[rev-vdW-DF2] CH2OH on Ru(10-15) precovered with C7H11 (2,4-dimethylpentadienyl) at 1.2 per nm², 1.69 nm² cell, dmpd: 2,4-dimethylpentadienyl: shortest bond from adsorbate C to surface Ru = 2.09 Å, shortest bond from adsorbate O to surface Ru = 2.21 Å, C-H bond length within the adsorbate = 1.10 Å, C-O bond length within the adsorbate = 1.47 Å, O-H bond length within the adsorbate = 0.99 Å
[HSE06] model 2 of an amorphous SiO2 film on amorphous InGaZnO4, added F atom (bonded to 1 Ga at 2.12 Å, 1 Zn at 2.14 Å and 1 In at 2.20 Å; 3.5 Å into the amorphous InGaZnO4 from the interface) at an O vacancy with added F (charge +1; 3.5 Å into the amorphous InGaZnO4 from the interface) in a stack (remark: one small model of the interface): intrinsic-atomic-orbital (IAO) charge of F (ground state) = -0.57 e